Computed values

r2SCAN run on ScAg₄ (101) (I4/m, tetragonal), outermost layer Ag, subsurface Ag and Sc finished: surface energy γ = 1.4 J/m²
r2SCAN run on Zr₃Cu₄Si₆ (107) (I4/mmm, tetragonal), outermost layer Cu, subsurface ZrSi finished: surface energy γ = 1.7 J/m²
r2SCAN+rVV10 run on tantalum(IV) sulfide (0001) (R3̄m, rhombohedral), outermost layer S, subsurface Ta, S and S finished: surface energy γ = 0.2 J/m²
r2SCAN run on ordered MgSiAs₁.₅P₀.₅ (100) (C2, monoclinic), outermost layer half a plane of As, subsurface MgSi finished: surface energy γ = 1.0 J/m²